Formula	Symmetry	Theory	Result	measured
TaLuSr2O6	#148	hybrid DFT (HSE06)	volume 13.8 Å³ per atom	-
LiOH	#1	r2SCAN+rVV10	ρ_calc 1.74 g/cm^3; formation energy with respect to competing phases 44 meV per atom; cohesive energy per atom 3.89 eV/atom	LiOH (P4/nmm): density 1.46 g/cm³ (293 K), cohesive energy 1111.1 kJ/mol (298.15 K, atomisation enthalpy at 298 K)
Sc4Ba3O9	#166	DFT (r2SCAN)	formation energy -3.52 eV/atom	-
InCuCs2Cl6	#225	hybrid DFT (HSE06)	calculated band gap E_g 1.23 eV	-